Simulation summary

## cubic GaRh2Mg (space group Fm-3m), at the lattice parameters of MgRh2Si
DFT (PBEsol) results
density of states within about 0.2 eV of the Fermi level: 0.272 states/eV per atom
mean Fermi velocity: 8.155 10⁵ m/s

## MgCdZn2S4 (space group I-42m), -0.75% uniaxial strain along [110]
r2SCAN+D3(BJ) results
calculated band gap: 2.60 eV

## rhombohedral Zn4Mg3O7 (space group R3m), (0001) plane strained biaxially by +2%
DFT (r2SCAN) results
static dielectric constant: 7.8

## SnPtS4 (space group P3m1), 1 + 1 superlattice
DFT (LDA) results
volume: 19.6 Å³ per atom

## TiTaMnNi (space group F-43m), -0.5% biaxial strain in the (001) plane
hybrid DFT (HSE06) results
remark: without LO-TO splitting
highest zone-center phonon frequency: 269 cm⁻¹

## In2Al2PAs3 (space group P3m1)
DFT (r2SCAN) results
lowest optical phonon at the zone centre (negative if imaginary): 43.33 cm⁻¹

## rhombohedral MoWTaAs3 (space group R3)
DFT (r2SCAN) results
resistivity from phonons at 300 K (in the basal plane): 30.19 μΩ cm
resistivity from phonons at 300 K (along c): 14.37 μΩ cm
electron-phonon coupling constant λ: 0.345
electrons' mean free path at 300 K: 5.686 nm

## rhombohedral Hg5Se4Te (space group R3m)
Stillinger-Weber (force field) results
volume: 29.2 Å³ per atom

## trigonal PbSn3Hg4S4 (space group P3m1)
HSE12s results
remark: doubtful: it relaxed to a cell whose proportions differ from the given one's by over 8%
volume: 28.6 Å³ per atom

## tetragonal In4NAs2Bi (space group I-4)
hybrid DFT (HSE06) results
volume: 26.5 Å³ per atom

## AgCdAlTe3 (space group Cm)
r2SCAN+rVV10 results
formation energy: -0.42 eV per atom

## rhombohedral InGeSb2 (space group R-3m), at the lattice parameters of InSnSb2
hybrid DFT (HSE06) results
calculated band gap: 0.00 eV